Simulation summary

Compound & Symmetry & Functional & Electron-phonon-coupling-weighted log-average phonon energy [meV] & λL (clean limit) [nm] & Superconducting coherence length in the clean limit [nm] & Superconducting gap variation over the Fermi surface [%] & Product λ⟨ω²⟩ of EPC constant and mean square phonon frequency [meV²] \\
\hline
La6In2O & Fm-3m & DFT (PBEsol) & 6.1 & 111 & 26 & 39 & 123 \\